First-principles data

According to LDA, the magnesium zinc oxide MgZnO2 (P3m1) (P3m1 site ordering, fraction of unlike pairs = 33%) (remark: doubtful: it includes the strain energy of another functional's geometry) has an energy relative to the P3m1 order with 17% unlike pairs of -3.610 meV/atom.

According to mBJ, the copper tantalum oxide CuTaO3 (R-3c) (remark: doubtful) has a hole mass (harmonic mean over directions) of 2.255 m_e.

At the PBE level, a two-dimensional (2D) nanosheet of BN (remark: without LO-TO splitting) shows a top optical phonon of 1346 cm⁻¹.

At the PBE level, intermetallic PdNi5Sn2 (Pmm2) (strained +4.5% in shear between [100] and [010]) shows a mean distance to the nearest neighbour of 2.572 Å, a shortest distance from Ni to its first shell of neighbours of 2.547 Å and a longest distance from Ni to its first shell of neighbours of 2.897 Å.

According to MEAM (force field), intermetallic MnFeCo2Ni4 (Pmm2) (+0.5% biaxial strain parallel to (010)) has an energy relative to the unstrained cell of 0.374 meV/atom and a mean in-plane stress, positive in tension of 1.048 GPa.

At the r2SCAN level, zincblende BeS (uniaxial ε_[001] = -3%, ε_⊥ = 0) shows a hole mass (harmonic mean over directions) of 0.452 m_e, an energy relative to the unstrained cell of 6.827 meV/atom and a uniaxial stress, positive in tension of -5.105 GPa.

At the r²SCAN+SOC level, the lithium osmium oxide LiOsO3 (R-3c) (+3% biaxial strain parallel to (0001)) shows a volume of 10.1 Å³ per atom.

At the rVV10 level, Ga2NP (P-6m2) shows a density of states within about 0.2 eV of the Fermi level of 0.123 states/eV per atom.

According to MACE-MPA-0 (machine-learned potential), AgNO3 (R-3c) (on the lattice of NaNO3) (remark: without LO-TO splitting) has a top optical phonon of 1234 cm⁻¹.

At the PBE level, Ba2LaNbO6 (C2/m) shows a mean electron mass of 0.79 electron masses.

According to PBEsol, ScInN2 (P3m1) (-1% biaxial strain in the (0001) plane) has a calculated smallest direct gap of 1.456 eV.

At the PBE level, intermetallic IrNiCuAl (P4mm) shows a density of states within about 0.2 eV of the Fermi level of 0.662 states/eV per atom and a mean Fermi velocity of 3.186 10⁵ m/s.

According to PBE, the zirconium tantalum niobium nitride Zr2TaNbN4 (P-6m2) (-0.75% biaxial strain parallel to (11-20)) has a lattice constant a of 3.054 Å, a lattice constant c of 11.07 Å, a density of 9.452 g/cm³, a mean distance to the nearest neighbour of 2.219 Å, a shortest distance from Nb to its first shell of neighbours of 2.203 Å and a longest distance from Nb to its first shell of neighbours of 2.214 Å.

At the HSE06 level, a two-dimensional (2D) nanosheet of Zr2S3Se shows a calculated smallest direct gap of 1.558 eV.

According to PBEsol, BAlNSb (Pmm2) (under 3 GPa) has a longest distance from N to its first shell of neighbours of 1.566 Å and a change in volume of -3.528 %.

According to PBE, the nickel gold oxide NiAu2O4 (I41/a) (+0.5% biaxial strain parallel to (001)) has an energy relative to the unstrained cell of 0.439 meV/atom and a mean in-plane stress, positive in tension of 1.229 GPa.

At the PBE level, KLuSeTe (Pmm2) (remark: doubtful) shows a hole mass (harmonic mean over directions) of 0.889 m_e.

According to PBEsol, Si6Ge5Sn (P3m1) (+2% [0001] uniaxial strain) has a lattice constant a of 3.955 Å, a lattice constant c of 19.94 Å, a density of 3.997 g/cm³, a mean distance to the nearest neighbour of 2.429 Å, a shortest distance from Ge to its first shell of neighbours of 2.425 Å and a longest distance from Ge to its first shell of neighbours of 2.553 Å.

At the GFN1-xTB (tight binding) level, hcp Ti (+4.5% [11-20] uniaxial strain) shows an energy relative to the unstrained cell of 17.57 meV/atom and a uniaxial stress, positive in tension of 6.061 GPa.

According to PBEsol, the barium strontium zirconium sulfide BaSrZr2S6 (P-6m2) (in the unit cell of BaSrTi2S6) has a density of states within about 0.2 eV of the Fermi level of 0.198 states/eV per atom.

At the HSE06@PBE level, GaBP2 (R3m) shows a calculated band gap of 1.10 eV.

According to revTPSS, Pb5SSe2Te2 (R3m) has a hole mass (harmonic mean over directions) of 0.127 m_e.

Experiment gives Fe2SiO4 (fayalite, Pnma) a formation enthalpy of -1479.9 kJ/mol (298 K). According to LDA, Fe2SiO4 (Fmm2) has an energy of formation of -1.85 eV per atom.

According to LDA, GeSi3O8 (P3) has a calculated band gap of 4.53 eV.